Computed values

TiW2HfSi4 (Pmm2) by LDA => electronic density of states near the Fermi level (within about 0.2 eV) 0.396 states/eV per atom
Ag₃AuCu₂Sn₂ (Amm2), -2.25% biaxial strain in (001), no Poisson relaxation by PBE+D3(BJ) => electronic density of states near the Fermi level (within about 0.2 eV) 0.254 states/eV per atom